According to r2SCAN, with independent particles, pyrite-type nickel diselenide (Pa-3) (gap: own, wavelength: 365, period: 100, width: 30, height: 150) has a thin-film refractive index (n) at λ = 365 nm of 2.77 and a k_film(365 nm) of 1.95. At the r2SCAN+U level, monoclinic VAlCe2O6 (P2_1/c) (remark: the magnetic order is undecided) shows a largest site-resolved magnetic moment of 1.55 μB, a volume magnetization μ_0M of 0.41 T and a lowest energy among non-FM spin configurations, referenced to FM of 3 meV per magnetic atom. According to r2SCAN+rVV10, Pt2InSb (P-6m2) has a formation energy of -0.56 eV/atom. According to DFT-r2SCAN, the (0001) trigonal Ta2Sr4O9 surface (P-3c1) has a surface energy of 0.61 J/m2. According to DFT-r2SCAN, the (101) surface of CaGeN2 (I-42d) has a surface energy of 1.60 J/m2. According to DFT-r2SCAN, monoclinic barium bismuthate (C2/m) has a magnetization M of 0.00 μB per atom. According to the Bethe-Salpeter equation for an X-ray absorption spectrum (on r2SCAN's bands), Sn2OF5 (C2/m) (remark: at one of F's 4 sites) has a F K-edge XANES first-peak cross section (BSE) of 1.10 Mb. According to Boltzmann equation in the hybrid HSE06, thiogallate-type SnHg2Se4 (temperature: 300) has an average lattice thermal conductivity at 300 K from the Boltzmann transport equation (HSE06) of 1.28 W/m-K, a lattice thermal conductivity along the least conductive direction at 300 K (BTE, HSE06) of 1.15 W/m-K, a HSE06 Boltzmann-transport lattice thermal conductivity anisotropy (highest/lowest direction) at 300 K of 1.17, a phonon ⟨Γ/ω⟩ at 300 K (HSE06, BTE) of 3.87 % and a fractional contribution of the wave-like channel to κ_ph at T = 300 K (BTE, HSE06 force constants) of 4.89 %. At the DFT-PBEsol level, the (102) tetragonal CuHfSiAs surface (P4/nmm) shows a surface energy of 1.50 J/m2. At the r2SCAN+rVV10, from the optical spectrum level, AuCu3-type Sn3Th shows a free-carrier plasma energy of 7.44 eV. At the DFT-r2SCAN level, monoclinic ordered KTe0.5S1.5 (P2_1/c) shows a bulk modulus K of 13 GPa. According to Boltzmann transport at a constant relaxation time (r2SCAN's bands fitted to HSE06's, with spin-orbit coupling), tetragonal ordered BeGe0.5Si0.5P2 (I-4) (temperature: 600, bands: hse06, doping: 21) has a thermopower at 600 K for hole doping of 10²¹ cm⁻³ within the constant scattering time approximation of 83 μV K⁻¹, a hole transport effective mass at 600 K and a carrier density of 10²¹ cm⁻³ of 0.47 m₀, a hole complexity factor at 600 K and p = 10²¹ cm⁻³ of 5.3, a maximum p-type power factor at 600 K (τ = 10 fs) of 45.7 μW/(cm K²), a peak thermoelectric power factor (PF) for holes along the most favourable axis at 600 K with a constant relaxation time of 10 fs of 45.7 μW/(cm K²) and a ratio of the maximum p-type power factor along the best axis to the worst-axis power factor at the same carrier concentration and 600 K of 1.0. At the r2SCAN+rVV10 level, the (0001) ilmenite sodium antimonate surface (R-3) shows an ionization potential of 5.64 eV. According to DFT-r2SCAN, the (101) monoclinic ordered AgGaTe1.5Se0.5 surface (C2) has a surface energy of 0.31 J/m2. According to DFT-r2SCAN, tetragonal HgNa2SiO4 (I-42m) has a high-frequency dielectric constant of 3.38, a min. optical phonon freq. (Γ point) of 49 cm-1, a highest zone-centre vibrational frequency including the LO shift of 935 cm-1 and a mean wavenumber of the polar vibrational modes of 86 cm-1. According to DFT-r2SCAN, orthorhombic Ir3Lu2Si5 (Ibam) has a density ρ of 10.99 g/cm³, an energy above the lowest-energy combination of other phases of -18 meV/atom, a cohesion energy of 6.32 eV/atom and a density of states at the Fermi energy of 0.31 per eV per atom.